Calculated properties

At the r2SCAN level, Be4Se3O [P-43m] shows an εs of 9.9.
At the PBEsol level, ordered In0.25Ga0.75P [Pm] (remark: doubtful) shows an εs of 12.8.
At the r2SCAN level, Sr3Ca3SnS8 [R-3m] shows an εs of 10.2.
At the r2SCAN level, AgPN2 [I-42d] (at 4 GPa) shows an εs of 10.8.
At the PBEsol level, ordered Cs0.5K0.5ZnP [P-3m1] (remark: doubtful) shows an εs of 12.9.
At the r2SCAN level, HgMoO4 [C2/c] (ε = +2.4% along [100], all other strain components zero) shows an εs of 12.4.
According to PBEsol, PbZn2SeTe2 [Cm] has an εs of 13.1.
According to PBEsol, MgZn5S2Se4 [Cm] (ε = -1.5% along [001], all other strain components zero) has an εs of 9.1.
At the PBEsol level, Au2Al2SSe3 [C2] shows an εs of 12.5.
According to PBEsol, CsRbLiSb [P21/m] (remark: doubtful) has an εs of 12.1.
At the r2SCAN level, ZnAl2GeO6 [R3] (in the ZnAl2SnO6 lattice) shows an εs of 15.5.
According to r2SCAN, Mg2Sb2SeS3I2 [Cm] has an εs of 24.8.
At the PBEsol level, KCdPO4 [I-4] shows an εs of 8.0.
According to PBEsol, PbNb2O6 [C2/m] has an εs of 28.6. Measurements on PbNb2O6 (Amm2) find a static permittivity of 225 (piezoelectric ceramic).
According to PBEsol, Rb2CAs2 [C2/m] has an εs of 7.6.
At the PBEsol level, CdBe2S2Se [Imm2] shows an εs of 9.2.
According to PBEsol, SrThBr6 [R-3] (+2% (0001) biaxial strain) has an εs of 7.7.
According to r2SCAN, ordered Ba2Se0.5S2.5 [Cm] has an εs of 17.8.
According to r2SCAN, CsInBr3 [Imm2] has an εs of 5.1.
At the PBEsol level, In3Ga2Al2N7 [I-4m2] (remark: doubtful) shows an εs of 11.8.
At the PBEsol level, RbK4AuP2 [R-3m] shows an εs of 15.1.
At the PBEsol level, Na2Li2SSe [P4mm] shows an εs of 10.0.
According to PBEsol, MgTiSe3 [R-3] (remark: doubtful) has an εs of 66.3.
At the PBEsol level, Na2PbCl4 [Cmmm] shows an εs of 9.3.
At the PBEsol level, Ge-III (remark: doubtful) shows an εs of 38.0. In experiments on Ge (phase not stated), the static permittivity is 16 (at 3 GHz).
At the LDA level, NaScTe2 [P63/mmc] (remark: doubtful) shows an εs of 20.6.
At the r2SCAN level, CsRb2MgBr5 [Immm] (-1.5% biaxial strain in the (100) plane) shows an εs of 6.3.
At the PBEsol level, PbZnS2 [Pmn21] shows an εs of 13.8.
According to PBEsol, CsIrS2 [R-3m] has an εs of 12.7.
At the r2SCAN level, Tl2SrPbBr6 [R3] shows an εs of 11.4.
According to PBEsol, Cs3F2Cl [P-3m1] has an εs of 8.8.
According to PBEsol, ordered Ga0.5Al1.5BP3 [P3m1] (remark: doubtful) has an εs of 11.1.